Calculated properties

With rVV10, we obtain for W2Re2SeTe7 in P3m1 a density of states within about 0.4 eV of the Fermi level of 0.485 states/eV per atom.

Calculations on Ti4PtNi3Si4 in Pm (+1.2% biaxial strain in the (001) plane) with PBEsol (remark: doubtful: the average over energy may be far from the value at the Fermi level itself, and can even change the other way) yield a density of states within about 0.4 eV of the Fermi level of 0.528 states/eV per atom.

With r²SCAN, we obtain for Nb3WO8 in P2/m ((001) biaxial strain, ε = +2%) a density of states within about 0.4 eV of the Fermi level of 0.445 states/eV per atom, an energy relative to the unstrained cell of 8.236 meV/atom and a mean in-plane stress, positive in tension of 5.626 GPa.

Calculations on NbVO4 in Cmmm with PBEsol (remark: not the ground state; doubtful) yield a density of states within about 0.4 eV of the Fermi level of 0.671 states/eV per atom.

Calculations on Ga3N2Sb in P3m1 with PBEsol (remark: doubtful) yield a density of states within about 0.4 eV of the Fermi level of 0.208 states/eV per atom.

With PBE+D3(BJ), we obtain for Nb2W2SSe7 in Pm (+1% biaxial strain in the (001) plane) a density of states within about 0.4 eV of the Fermi level of 0.444 states/eV per atom, an energy relative to the unstrained cell of 2.393 meV/atom and a mean in-plane stress, positive in tension of 2.010 GPa.

With revTPSS, we obtain for MoNb5CN5 in P3m1 (8 GPa) a density of states within about 0.4 eV of the Fermi level of 0.477 states/eV per atom.

With PBE, we obtain for Ta2Mo2S5Se3 in Pm ((001) biaxial strain, ε = -1%) (remark: doubtful) a density of states within about 0.4 eV of the Fermi level of 0.464 states/eV per atom.

With PBEsol, we obtain for Si2CGe in Cm (+2% (001) biaxial strain, out-of-plane dimension fixed) a density of states within about 0.4 eV of the Fermi level of 0.116 states/eV per atom and a mean in-plane stress, positive in tension of 5.214 GPa.

With r²SCAN, we obtain for ZnMn2Te3 in P-3m1 a density of states within about 0.4 eV of the Fermi level of 0.096 states/eV per atom and a largest spin moment on one atom of 4.324 μB.

With r²SCAN+rVV10, we obtain for NbWSe4 in P-3m1 a density of states within about 0.4 eV of the Fermi level of 0.377 states/eV per atom.

Calculations on WNbO4 in Pmmm with r²SCAN (remark: doubtful: the average over energy may be far from the value at the Fermi level itself, and can even change the other way) yield a density of states within about 0.4 eV of the Fermi level of 0.433 states/eV per atom.

Calculations on CrTaTe4 in P2/m (non-spin-polarized) with LDA (VWN) yield a density of states within about 0.4 eV of the Fermi level of 0.829 states/eV per atom.

Calculations on Zr8Mo4CN3 in P-3m1 with WC yield a density of states within about 0.4 eV of the Fermi level of 0.953 states/eV per atom.

Calculations on LiZn2O3 in C2/c (at the lattice parameters of LiMn2O3) with PBEsol (remark: doubtful) yield a density of states within about 0.4 eV of the Fermi level of 0.499 states/eV per atom.

Calculations on MnHg in Pm-3m (on the lattice of MnPd) with LDA yield a density of states within about 0.4 eV of the Fermi level of 0.724 states/eV per atom and a largest spin moment on one atom of 2.781 μB.

Calculations on Nb4CN3 in P-3m1 with PBE yield a density of states within about 0.4 eV of the Fermi level of 0.405 states/eV per atom.

With PBEsol, we obtain for NiCoCu4Al6 in P2/m a density of states within about 0.4 eV of the Fermi level of 0.312 states/eV per atom.

With LDA, we obtain for Si6C5Ge in Cm (+0.8% uniaxial strain along [001]) a density of states within about 0.4 eV of the Fermi level of 0.084 states/eV per atom.

Calculations on Mn3GaN in Pm-3m (ferromagnetic configuration) with r²SCAN yield a density of states within about 0.4 eV of the Fermi level of 0.845 states/eV per atom, a spin polarisation near the Fermi level of -22.42 % and a largest spin moment on one atom of 2.642 μB. In experiments on Mn3GaN (cubic, Pm-3m), the ordered moment is 2.34 μB (for Mn, 4.2 K).

Calculations on Pt4In5Ga3 in P-43m with LDA (remark: doubtful) yield a density of states within about 0.4 eV of the Fermi level of 0.373 states/eV per atom.

With PBE, we obtain for Ta7NbC8 in C2/m ((001) biaxial strain, ε = +2%) a density of states within about 0.4 eV of the Fermi level of 0.336 states/eV per atom, an energy relative to the unstrained cell of 17.20 meV/atom and a mean in-plane stress, positive in tension of 11.96 GPa.

Calculations on Sn3V2S2Se8 in P3m1 with PBE+D3(BJ) yield a density of states within about 0.4 eV of the Fermi level of 0.414 states/eV per atom, a spin polarisation near the Fermi level of 71.02 % and a largest spin moment on one atom of 1.308 μB.

Calculations on V5B2Si in I4/mcm (+2.4% uniaxial strain along [100], other dimensions held) with r²SCAN+rVV10 yield a density of states within about 0.4 eV of the Fermi level of 0.445 states/eV per atom.

Calculations on MoRe2O9 in P4/mmm (+2% biaxial strain in the (100) plane) with r²SCAN (remark: doubtful) yield a density of states within about 0.4 eV of the Fermi level of 0.177 states/eV per atom.

Calculations on Ni4B3 in C2/c ((001) biaxial strain, ε = +1%) with LDA yield a density of states within about 0.4 eV of the Fermi level of 0.422 states/eV per atom, an energy relative to the unstrained cell of 2.438 meV/atom and a mean in-plane stress, positive in tension of 4.765 GPa.

With LDA, we obtain for Mo6CaS8 in R-3 (remark: doubtful) a density of states within about 0.4 eV of the Fermi level of 0.441 states/eV per atom.

With PBE, we obtain for RhCo6Ni5 in P3m1 (+0.8% uniaxial deformation along [0001]) a density of states within about 0.4 eV of the Fermi level of 1.176 states/eV per atom, a spin polarisation near the Fermi level of -59.34 %, a largest spin moment on one atom of 1.764 μB, an energy relative to the unstrained cell of 0.782 meV/atom and a uniaxial stress, positive in tension of 2.575 GPa.

With r²SCAN, we obtain for ZrTa3Nb4N8 in P3m1 (at 3 GPa) a density of states within about 0.4 eV of the Fermi level of 0.216 states/eV per atom.

Calculations on MoReS2Te2 in Imm2 ((010) biaxial strain, ε = +2%) with PBEsol yield a density of states within about 0.4 eV of the Fermi level of 0.405 states/eV per atom, an energy relative to the unstrained cell of 6.302 meV/atom and a mean in-plane stress, positive in tension of 2.235 GPa.

With PBE, we obtain for Mn7FeNi8 in Fmmm (-1% uniaxial strain along [100]) a density of states within about 0.4 eV of the Fermi level of 0.805 states/eV per atom, a spin polarisation near the Fermi level of -47.64 %, a largest spin moment on one atom of 3.456 μB, an energy relative to the unstrained cell of 0.184 meV/atom and a uniaxial stress, positive in tension of -0.666 GPa.

With rev-vdW-DF2, we obtain for Si7C4Ge3 in R3m (3 GPa) a density of states within about 0.4 eV of the Fermi level of 0.237 states/eV per atom.